DFT results

| crystal | case | theory | remark | result |
|---|---|---|---|---|
| interstitial O near the a-Al2O3/a-SiO2 interface | at a depth of 0.7 Å in amorphous SiO2 from interface 2, first shell of 1 Al + 1 Si for defect charge +1 and 1 Al + 1 Si for -2 | HSE | one site in one model; the defect moves or rebonds away from this site; this method missed its lab check | A_iso(17O) of the atom with the highest spin population, q = +1 -47.7 MHz |
| interstitial O near the interface of amorphous Al2O3 on amorphous InGaZnO4 | 6.0 Å into the amorphous InGaZnO4 from interface 2, bonded to 2 O at charge +2, bonded to 1 Ga + 3 In + 1 Zn at charge -2 | HSE | one site in one model; this method missed its lab check | A_iso(17O) of the atom with the highest spin population, q = -1 -50.2 MHz |
| Hf_Si near the interface of amorphous SiO2 capped with orthorhombic Hf0.5Zr0.5O2(100) | 1.0 Å from interface 2 in a-SiO2, coordinated by 5 O | HSE | one site in one model; this method missed its lab check | A_iso(17O) of the atom with the highest spin population, q = +1 -43.8 MHz |
| missing oxygen atom with 2 added fluorine atoms near the interface of o-Hf0.5Zr0.5O2(100) on a-Al2O3 | distance from interface 1 into the amorphous Al2O3: 0.7 Å | HSE | one site in one model; this method missed its lab check | A_iso(17O) of the atom with the highest spin population, q = +1 -53.8 MHz |